Formula, Space group, Case, Theory, Remark, Result
"NH2/NH-terminated β-Si3N4(0001) (6.0 and 6.0 nm⁻², respectively)", -, "reaction Ta-N-H* + AlMe3 → Ta-N-AlMe2* + CH4 (next cycle's ligand exchange; following N-H* + TaCl5 → N-TaCl4* + HCl and then N-TaCl4* + NH3 → N-TaCl3(NH2)* + HCl and then N-TaCl3(NH2)* + NH3 → N-TaCl2(NH2)2* + HCl and then N-TaCl2(NH2)2* + NH3 → N-TaCl(NH2)3* + HCl and then N-TaCl(NH2)3* + NH3 → N-Ta(NH2)4* + HCl; the grafted Ta is bonded to one NH of the surface), 1.50 nm² supercell", HSE06-D3(BJ)//r²SCAN+rVV10, r2SCAN+rVV10 missed its lab check on barriers, activation barrier (largest rise from a minimum to a saddle) 1.25 eV; transition-state energy (relative to the separated reactants) -0.49 eV; reverse barrier (from the adsorbed products) 1.93 eV
α-Al2O3, R-3c, "Hf on Al's site next to Mg on Al's site, charge -1, spin 1/2, about C3 symmetry, nucleus: Al with 6 O at 1.85 to 1.98 Å, 5.07 Å from the atom with the most spin, mean of 3 alike", DD-PBE0 on HSE06 geometries, -, quadrupole coupling eQVzz/h of ²⁷Al 2.47 MHz; net spin on the atom (in its Voronoi cell) 0.001 electrons
decomposition of chemisorbed or physisorbed SiI2OCH(CH3)2 to surface-bound SiIOCH(CH3)2 and I on Si/Ti-terminated Ti5Si3(0001), -, -, rev-vdW-DF2, "the program warned about an electronic state; the barrier may be far too high, as the path may not begin at the reactant's lowest pose", Si-I distance in the transition state (breaking bond) 3.10 Å; magnitude of the transition state's imaginary frequency (rigid slab) 22 cm-1; net Bader charge on the adsorbate in the transition state -0.95 e; zero-point correction to the forward barrier -0.02 eV
"slab model of the orthorhombic Pca21 Hf0.5Zr0.5O2 (001) surface (free-standing, 8 cation layers)", -, "unpassivated surfaces, lateral cell optimized, polar direction c, Hf and Zr ordered in alternate layers, areas and face polarities refer to the film as cut", r²SCAN+rVV10, "not checked against measurements; the film left that phase as it relaxed, and what it became depends on the search", mean bond length of O bound to 3 cations (at the polarization's positive face) 2.07 Å; mean Bader charge of O bound to 3 cations (at the polarization's positive face) -1.30 e
atomic H adsorbed on Al-terminated RuAl(100) precovered with 7.4 Al per nm², -, 1.07 nm² cell, RPBE//rev-vdW-DF2, the same calculation in rev-vdW-DF2 missed its lab check on clean surfaces; the clean surface was searched harder than the layer, change in adsorption energy from the clean surface (positive if weaker) 0.34 eV
migration of atomic fluorine out toward the stepped (211) face of iridium, -, "most weakly bound atom of a 9.6 atoms/nm² F adlayer (7 per cell), the rest remaining adsorbed, from its most stable site at a depth of 2.15–4.3 Å to its most stable subsurface site within 2.15 Å of the surface", r²SCAN+rVV10 on rescaled rev-vdW-DF2 geometries, not checked against measurements; the saddle leads to a state with a displaced host atom, overall barrier (without zero-point energy) 0.31 eV
distorted cubic TaN(100) without adsorbates, -, "Cl atom (bonded to Si) of intact adsorbed SiCl4, surface coverage 0.65 nm⁻²", PBEsol ΔSCF on r²SCAN+rVV10 geometries, "not checked against measurements; the thin slab distorts; the surface is metastable, as it has a lower form; partly dissociated, with a bond stretched by over 18%; the slab is probably too thin, so it may be 0.4 eV off; at best metastable, as a reacted form is lower", "core-level Cl 2p3/2 binding-energy shift (relative to Cl bonded to Si in gaseous SiCl4, after adding the adsorbate-free surface's work function) -3.54 eV"
monoclinic hafnium(IV) oxide, P2_1/c, "pair made of substitutional F on the O site and substitutional Ti on the Hf site, O site type: 3 × Hf at mean 2.08 Å, spin polarization 0 μB at q = +1 and 1 μB at q = 0, metastable minimum used for q = 0", HISS, -, mass-weighted displacement ΔQ between the charge states (+1/0) 1.79 amu^½ Å; largest displacement of an atom between the charge states (+1/0) 0.14 Å
clean hexagonal La2O3(0001) after uptake of 3.3 HBr/nm², -, "removal of one surface atom as LaBr3(g), 1.20 nm² surface cell", HSE06//r²SCAN+rVV10, "not checked against measurements; a rebuilt layer, which a real surface needn't reach; an upper bound", "removal energy (at the easiest site found, with any ligands taken from the surface) 7.01 eV"
one Cl atom replacing one O atom in amorphous Ga-Zn oxide (Ga:Zn atomic ratio 1:2), -, -, DD-PBE0, a learned potential made the glass; not checked against measurements, "standard deviation over sites of the reaction energy of filling the O vacancy (from ½Cl2, charge 0 when empty and +1 when filled, Fermi level at the conduction band minimum) 0.13 eV; standard deviation over sites of the reaction energy of filling the O vacancy (from ½Cl2, charge +2 when empty and +1 when filled, Fermi level at the conduction band minimum) 0.38 eV"
"hydroxyl-terminated β-Ga2O3(010), 5.8 terminal OH and 5.8 bridging OH per nm²", -, "reaction O-SnBr3* + H2O → O-SnBr2(OH)* + HBr (co-reactant's ligand exchange; following O-H* + SnBr4 → O-SnBr3* + HBr; the grafted Sn is bonded to one O and two OH of the surface), 1.37 nm² surface cell", r²SCAN+rVV10, this method missed its lab check on barriers; a higher saddle may lie on the way; a lower path may exist; the barrier may be largely the molecule's release from another site; the products lie above the transition state; the saddle covers only part of the step, "activation barrier (from the adsorbed state) 1.23 eV; transition-state energy (relative to the separated reactants) 0.22 eV; overall barrier (largest rise from any state to a later one, desorption included) 1.73 eV"
amorphous InGaZnO4 surface model (OH coverage = 6.9 nm⁻²), -, "band of the Ga-O stretch of OH bonded to Ga and Mo (one mode per cell) at the reacting site before the step O-MoO2Cl* + H2O → O-MoO2(OH)* + HCl (earlier: MoO2Cl2 binds at O-H and loses Cl as HCl), cell area 1.2 nm²", r²SCAN+rVV10, "not checked against measurements; one small patch, and a learned potential made the glass", "infrared intensity (per cell, field normal to the surface) 20 km/mol"
Ga substituting for Zr in amorphous Zr41Si11N48, -, averaged over the different sites, RPBE on r²SCAN geometries, not checked against measurements; a learned potential made the glass; some hops differ from the host atom's; sites were chosen for an easy hop of the host's atom, binding energy to a neighbouring Zr vacancy (positive if they attract) -0.04 eV; activation energy of the vacancy hop relative to Zr's own (barrier difference less binding) -0.89 eV
amorphous In-Zn oxide (In:Zn = 2:1), -, "O atom (bonded to 3 In and 1 Zn; 3.04 Å from the defect) at interstitial H (charge -1; as H on metal; nearest metals Zn at 1.7 Å, In at 2.0 Å, Zn at 2.5 Å, In at 3.1 Å and In at 3.3 Å)", LAK on r²SCAN geometries, such values missed their lab check; a learned potential made the glass; usually not the lowest form at this charge; includes a lasting rearrangement of the glass, quadrupole coupling C_Q of ¹⁷O 1.56 MHz
rutile germanium(IV) oxide, P4_2/mnm, "pair made of substitutional Ga on the Ge site and a vacant O site, charge 0, spin 1/2, about Cs symmetry, nucleus: Ge with 6 O at 1.88 to 1.90 Å, 3.41 Å from the atom with the most spin", PBEsol on HSE06 geometries, this charge is never the stable one, quadrupole coupling eQVzz/h of ⁷³Ge 12.5 MHz; net spin on the atom (in its Voronoi cell) 0.019 electrons
"F-covered HfN(100) at a coverage of 19.6 F atoms/nm², starting from the clean surface", -, "reaction HF(g) → F(surface) + 1/2 H2(g), 0.81 nm² surface cell", RPBE//r²SCAN+rVV10, "not checked against measurements; a rebuilt layer, which a real surface needn't reach; the slab may be too thin", mean reaction energy (from zero up to this coverage) -1.71 eV
indium monophosphide, -, "pair made of substitutional O on the P site and substitutional Si on the In site, charge 0, Cs symmetry, local vibrational mode: the 5th highest of 8, mostly of atoms other than the defect's O and Si, in a phonon gap", r²SCAN, -, "share of the mode's kinetic energy (on a P 2.40 Å from the defect's Si) 0.24; share of the mode's kinetic energy (on a P 2.30 Å from the defect's Si, the higher in share of 2 such) 0.08; share of the mode's kinetic energy (on a nearby P) 0.08; share of the mode's kinetic energy (on the defect's O) 0.05; share of the mode's kinetic energy (on a P 2.30 Å from the defect's Si, the lower in share of 2 such) 0.03; share of the mode's kinetic energy (on the defect's Si) 0.03"
Ni2Al3, P-3m1, "randomly located oxygen interstitial defects (O_i), 3.0 per 100 lattice sites, begun near sites of Ni, with those atoms pushed between the sites instead", GGA-PBEsol, not fully relaxed, "root-mean-square displacement of the atoms from their lattice sites 0.52 Å; largest principal strain against the perfect crystal at equal volume (in any cell, uncertain by up to 2 points) 0.5 %; mean number of Al neighbors of an interstitial 3.9"
LiF(100), -, "ligand transfer F* + B(CH3)3 → CH3* + BF(CH3)2, which hands CH3 to a top Li atom (originally bonded to 5 F), 1.18 nm² cell", ωB97M-V//r²SCAN+rVV10, not checked against measurements, adsorption energy before reaction (negative if bound) -0.41 eV
"monoclinic ZrO2(-111) bearing 2.3 terminal OH, 2.3 bridging OH and 2.3 H2O per nm² (hydroxylated)", -, "reaction O-H* + WF6 → O-WF5* + HF (first ligand exchange), 1.33 nm² supercell", rev-vdW-DF2//r²SCAN+rVV10, not checked against measurements, "adsorption energy before reaction (negative if bound) -1.37 eV; reaction energy (from the separated reactants to the separated products) -1.05 eV; reaction energy (from the separated reactants to the separated products, at the best site found) -1.17 eV; reaction energy (from the separated reactants to the adsorbed products, before desorption) -1.59 eV; desorption energy of the gaseous product 0.55 eV"
reaction Rh(CH2CHCHCH2)(Cp)* → Rh(CH2CHCHCH)(Cp)* + H* on Rh(111) precovered with 5.7 NH per nm², -, surface cell area 1.57 nm², RPBE//rev-vdW-DF2, "an adsorbate's ring lies on the surface, and has nearly left its metal; an adsorbed state may be short-lived; the reactant is unbound in this method, so this means little", activation barrier from the adsorbed reactant 1.05 eV
"indium gallium oxide (amorphous, 1 In per 5 Ga)", -, "O atom (bonded to 4 Ga; 3.81 Å from the defect) at interstitial H (charge +1; as a hydroxyl; nearest metals Ga at 2.4 Å, Ga at 2.5 Å, Ga at 2.6 Å, Ga at 3.0 Å and Ga at 3.4 Å)", HSE06 on r²SCAN geometries, such values missed their lab check; a learned potential made the glass, quadrupole coupling C_Q of ¹⁷O 2.61 MHz
bare Mo(110), -, "band of the symmetric Mo-C stretch of CH2 bonded to C and three Mo (mixed with the skeletal bend at Mo bonded to C and 10 Mo; one mode per cell) at the reacting site after the step Et* → CH2=CH2* + H* (earlier: Et is adsorbed alone), 1.1 nm² cell", rev-vdW-DF2, the product may have lower forms, mean length of the stretching bonds 2.393 Å
Si(111) with an overlayer of SiO2 (model 2), -, "O atom (bonded to 2 Si at 1.60 to 1.61 Å with an angle of 162°; 4.4 Å from the defect's centre; 1.8 Å into the amorphous SiO2 from the interface) at a Si dangling bond (backed by three Si, a centre of the Pb family) (charge +1; 1.5 Å into the Si from the interface) in a stack", r²SCAN ΔSCF on HSE06 geometries, atoms' shifts narrowly missed their lab check; one small model of the interface, core-level O 1s binding-energy shift (relative to the same atom without the defect) 0.33 eV